Within transition-state theory on HSE06-D3(BJ)//r2SCAN+rVV10, the reaction CH3* + H* → CH2* + H2(g) (elimination from an adsorbed fragment; the group's H leaves with the other site's H) at two neighbouring top atoms (In-CH3 and In-H) on InN(0001) surface with spectator H adatoms away from the reaction site (H on three top atoms in four, 1.30 nm² cell) (remark: not checked against measurements) is found to have a log k (base 10, s⁻¹), 400 °C of -5.1, a log k (base 10, s⁻¹), 550 °C of -2.1 and a log k (base 10, s⁻¹), 700 °C of 0.0.

Within transition-state theory on RPBE//r2SCAN+rVV10, the reaction N-H* + AlCl3 → N-AlCl2* + HCl (first ligand exchange) on Si(100)-(2×1), with one NH2 and one H on each dimer, and every NH2 on the same side of the row (1.18 nm² cell) (remark: r2SCAN+rVV10 missed its lab check on barriers; the saddle may be that of another motion; this method's largest rise lies between other states) is found to have a lg(k/s⁻¹) for passage over the barrier from the adsorbed state at 100 °C of 2.7, a lg(k/s⁻¹) for passage over the barrier from the adsorbed state at 200 °C of 5.0, a lg(k/s⁻¹) for passage over the barrier from the adsorbed state at 300 °C of 6.6 and a lg(k/s⁻¹) for passage over the barrier from the adsorbed state at 400 °C of 7.6.

Within transition-state theory on rev-vdW-DF2//r2SCAN+rVV10, the reaction N-H* + SiHMe3 → N-SiMe3* + H2 (first ligand exchange) on β-Si3N4(0001) functionalized with 6.0 NH2 and 6.0 NH per square nanometer (1.50 nm² cell) (remark: r2SCAN+rVV10 missed its lab check on barriers) is found to have a lg(k/s⁻¹) for passage over the barrier from the adsorbed state at 300 °C of -3.0 and a lg(k/s⁻¹) for passage over the barrier from the adsorbed state at 400 °C of -0.9.

The reaction O-Fe(acac)2* + H2O → O-Fe(OH)(acac)* + Hacac (co-reactant's ligand exchange; following O-H* + Fe(acac)3 → O-Fe(acac)2* + Hacac; the grafted Fe is bonded to one O of the surface) on α-cristobalite SiO2(101) with 4.9 Q3 silanols (single Si-OH) per nm² (1.63 nm² cell) was studied in transition-state theory on rev-vdW-DF2//r2SCAN+rVV10 (remark: r2SCAN+rVV10 missed its lab check on barriers; a higher saddle may lie on the way; a lower path may exist; the products lie above the transition state), where its common logarithm of the rate constant in s⁻¹ for the adsorbed reactant to cross the barrier at 300 °C equals 5.8 and its common logarithm of the rate constant in s⁻¹ for the adsorbed reactant to cross the barrier at 400 °C equals 6.8.

Within transition-state theory on rev-vdW-DF2//r2SCAN+rVV10, the reaction Br* + H* → HBr(g) (recombinative desorption) at an adatom and the nearest rest atom (Ge-Br and Sn-H) on otherwise clean Ge(111)-(2×2) with adatoms (1.66 nm² cell) (remark: r2SCAN+rVV10 missed its lab check on barriers; the products lie above the transition state) is found to have a log k (base 10, s⁻¹), 300 °C of 6.8, a log k (base 10, s⁻¹), 400 °C of 7.8 and a log k (base 10, s⁻¹), 500 °C of 8.5.

Within transition-state theory on r2SCAN+rVV10, the ligand transfer F* + TiCl4 → Cl* + TiFCl3, which hands Cl to the added Al atom (originally bonded to 5 F; already with 2 Cl in place of as many F) on α-AlF3(01-12) with an added AlF3 monomer (1.92 nm² cell) (remark: this method missed its lab check on barriers; a higher saddle may lie on the way; a lower path may exist; other bonds change too; the barrier may be largely the molecule's release from another site; the products lie above the transition state) is found to have a lg(k/s⁻¹) at 150 °C, reactant already adsorbed of 2.9, a lg(k/s⁻¹) at 250 °C, reactant already adsorbed of 4.9 and a lg(k/s⁻¹) at 350 °C, reactant already adsorbed of 6.2.

The reaction C2H5* + H* → C2H6(g) (recombinative desorption) at an adatom and the nearest rest atom (N-C2H5 and Al-H) on otherwise hydrogen-terminated AlN(0001) 2×2 surface with nitrogen adatoms (1.00 nm² cell) was studied in transition-state theory on HSE06-D3(BJ)//r2SCAN+rVV10 (remark: r2SCAN+rVV10 missed its lab check on barriers; a lower path may exist), where its log k (base 10, s⁻¹), 1100 °C equals 0.8, its log k (base 10, s⁻¹), 1350 °C equals 3.2 and its log k (base 10, s⁻¹), 1600 °C equals 4.9.

Within transition-state theory on r2SCAN+rVV10, the reaction TiCl4 → TiCl3* + Cl* (dissociative adsorption) on clean Pd(111) (1.05 nm² cell) (remark: this method missed its lab check on barriers; r2SCAN+rVV10's magnetism here may be an artefact) is found to have a common logarithm of the rate constant in s⁻¹ for the adsorbed reactant to cross the barrier at 100 °C of 11.3, a common logarithm of the rate constant in s⁻¹ for the adsorbed reactant to cross the barrier at 200 °C of 11.6, a common logarithm of the rate constant in s⁻¹ for the adsorbed reactant to cross the barrier at 300 °C of 11.9 and a common logarithm of the rate constant in s⁻¹ for the adsorbed reactant to cross the barrier at 400 °C of 12.0.

The reaction NH3(g) → NH2* + H* (dissociative adsorption; NH2 goes to the In atom and H to the N atom) at two bonded surface atoms (bare In and bare N) on clean (10-10) surface of GaN (1.32 nm² cell) was studied in transition-state theory on r2SCAN+rVV10 (remark: this method missed its lab check on barriers), where its common logarithm of the rate constant in s⁻¹ for the adsorbed reactant to cross the barrier at 700 °C equals 9.4, its common logarithm of the rate constant in s⁻¹ for the adsorbed reactant to cross the barrier at 900 °C equals 10.1 and its common logarithm of the rate constant in s⁻¹ for the adsorbed reactant to cross the barrier at 1100 °C equals 10.5.

The reaction SiH4 → SiH3* + H* (dissociative adsorption) on bare monoclinic HfO2(-111) (1.31 nm² cell) was studied in transition-state theory on HSE06-D3(BJ)//r2SCAN+rVV10 (remark: r2SCAN+rVV10 missed its lab check on barriers; a higher saddle may lie on the way), where its lg(k/s⁻¹) for passage over the barrier from the adsorbed state at 100 °C equals 11.2, its lg(k/s⁻¹) for passage over the barrier from the adsorbed state at 200 °C equals 11.7, its lg(k/s⁻¹) for passage over the barrier from the adsorbed state at 300 °C equals 12.0 and its lg(k/s⁻¹) for passage over the barrier from the adsorbed state at 400 °C equals 12.2.

Within transition-state theory on RPBE//r2SCAN+rVV10, the etch step (*Ge)SiCl3 + Cl(g) → *Ge• + SiCl4(g) (Cl• breaking the last Si-Ge back bond, from the Si side; once the site has reacted with 2 Cl2) on Si0.5Ge0.5(100)-(2×1) surface, each dimer atom capped by one Cl (at a site where one Si atom starts bonded to Cl at 2.07, Cl at 2.07, Cl at 2.09, Cl at 2.68, Ge at 2.55 Å, 1.22 nm² cell) (remark: r2SCAN+rVV10 missed its lab check on barriers; includes the strain of a crowded layer; one random arrangement of the alloy; semilocal DFT tends to lower or remove radicals' barriers) is found to have a lg(k/s⁻¹) at 25 °C, reactant already adsorbed of 4.8 and a lg(k/s⁻¹) at 250 °C, reactant already adsorbed of 8.1.

Within transition-state theory on ωB97M-V//r2SCAN+rVV10, the reaction Ni(CO)4 → Ni(CO)3* + CO (neutral ligand's displacement) on hydroxylated α-Al2O3(0001) with 15.3 bridging OH/nm² (1.37 nm² cell) (remark: not checked against measurements) is found to have a common logarithm of the rate constant in s⁻¹ for the adsorbed reactant to cross the barrier at 300 °C of 6.4 and a common logarithm of the rate constant in s⁻¹ for the adsorbed reactant to cross the barrier at 400 °C of 7.6.

The etch step (*Ge)2(*GeH)GeH + HCl(g) → (*Ge)2GeHCl + *GeH2 (HCl breaking the Ge-Ge dimer bond) on Ge(100)-(2×1), with one H on each dimer atom (1.28 nm² cell) was studied in transition-state theory on r2SCAN+rVV10 (remark: this method missed its lab check on barriers; a lower path may exist), where its log10 of the rate constant in s⁻¹ for passage from the adsorbed state through the TS at 25 °C equals -10.4 and its log10 of the rate constant in s⁻¹ for passage from the adsorbed state through the TS at 250 °C equals -0.7.

The etch step *OH + *OH → *O + H2O(g) (H2O forming from OH and a neighbouring OH; once the site has reacted with 2 HF) on bare wurtzite ZnO(10-10) (1.34 nm² cell) was studied in transition-state theory on RPBE//r2SCAN+rVV10 (remark: not checked against measurements; the initial surface may have a lower form; the products lie above the transition state), where its log10 of the first-order rate constant (s⁻¹) for crossing the reaction barrier at 25 °C equals -11.8, its log10 of the first-order rate constant (s⁻¹) for crossing the reaction barrier at 250 °C equals -1.0 and its log10 of the first-order rate constant (s⁻¹) for crossing the reaction barrier at 600 °C equals 4.8.

Within transition-state theory on r2SCAN+rVV10, the etch step (*NH)2(*O)SiF + HF(g) + H2O(g) → (*NH)2SiF2 + *OH + H2O(g) (HF breaking the Si-O back bond, with H2O as the proton's relay) on amorphous Si2N2O surface bearing 1.7 NH2 groups, 3.4 OH groups and 3.4 NH groups per square nanometer (at the Si that starts bonded to F at 1.59, O at 1.64, N at 1.69 and N at 1.71 Å, whose 1.64 Å bond breaks, 1.18 nm² cell) (remark: this method missed its lab check on barriers; a lower path may exist; a proton is already shared or passed in the adsorbed state; its edge-sharing tetrahedra may be unusually reactive; one patch of a glass that a learned potential made; one site of one small amorphous model; the surface is metastable, as it has a lower form) is found to have a log10 of the rate constant in s⁻¹ for passage from the adsorbed state through the TS at 25 °C of -26.4, a log10 of the rate constant in s⁻¹ for passage from the adsorbed state through the TS at 250 °C of -9.9 and a log10 of the rate constant in s⁻¹ for passage from the adsorbed state through the TS at 600 °C of -1.1.

The reaction AsH2* + H* → AsH* + H2(g) (elimination from an adsorbed fragment; the group's H leaves with the other site's H) at two bonded surface atoms (Ga-AsH2 and Sb-H) on otherwise clean GaSb(110) surface (1.58 nm² cell) was studied in transition-state theory on rev-vdW-DF2//r2SCAN+rVV10 (remark: not checked against measurements), where its log k (base 10, s⁻¹), 400 °C equals 3.7, its log k (base 10, s⁻¹), 550 °C equals 5.2 and its log k (base 10, s⁻¹), 700 °C equals 6.2.

The reaction OH* + EtOH → OEt* + H2O (surface group's replacement) on amorphous InGaZnO4 with a surface OH density of 6.9 nm⁻² (1.16 nm² cell) was studied in transition-state theory on HSE06-D3(BJ)//r2SCAN+rVV10 (remark: not checked against measurements; one patch of a glass that a learned potential made; the barrier may be largely the molecule's release from another site; the products lie above the transition state), where its lg(k/s⁻¹) for passage over the barrier from the adsorbed state at 300 °C equals 6.8 and its lg(k/s⁻¹) for passage over the barrier from the adsorbed state at 400 °C equals 7.7.

The reaction O-H* + O-InCl2* → (O)2InCl* + HCl (later ligand exchange; following O-H* + InCl3 → O-InCl2* + HCl; the grafted In is bonded to one O and one OH of the surface) on hydroxylated bixbyite In2O3(111), with 3.4 bridging OH per nm² (1.78 nm² cell) was studied in transition-state theory on r2SCAN+rVV10 (remark: this method missed its lab check on barriers; the products lie above the transition state), where its log k (base 10, s⁻¹), 100 °C equals -15.6, its log k (base 10, s⁻¹), 200 °C equals -9.5, its log k (base 10, s⁻¹), 300 °C equals -5.5 and its log k (base 10, s⁻¹), 400 °C equals -2.7.

The reaction H* + H* → H2(g) (recombinative desorption) at two bonded surface atoms (Ga-H and As-H) on otherwise adsorbate-free GaAs(110) slab with an applied in-plane strain of +3.0% (1.44 nm² cell) was studied in transition-state theory on RPBE//r2SCAN+rVV10 (remark: r2SCAN+rVV10 missed its lab check on barriers; a higher saddle may lie on the way), where its log k (base 10, s⁻¹), 400 °C equals 3.8, its log k (base 10, s⁻¹), 550 °C equals 5.5 and its log k (base 10, s⁻¹), 700 °C equals 6.7.

Within transition-state theory on rev-vdW-DF2//r2SCAN+rVV10, the reaction O-H* + InMe3 → O-InMe2* + CH4 (first ligand exchange) on hydroxylated monoclinic ZrO2(-111), with 2.3 terminal OH, 2.3 bridging OH and 2.3 H2O per nm² (1.33 nm² cell) (remark: r2SCAN+rVV10 missed its lab check on barriers; other bonds change too) is found to have a common logarithm of the rate constant in s⁻¹ for the adsorbed reactant to cross the barrier at 100 °C of 6.6, a common logarithm of the rate constant in s⁻¹ for the adsorbed reactant to cross the barrier at 200 °C of 8.0, a common logarithm of the rate constant in s⁻¹ for the adsorbed reactant to cross the barrier at 300 °C of 8.9 and a common logarithm of the rate constant in s⁻¹ for the adsorbed reactant to cross the barrier at 400 °C of 9.5.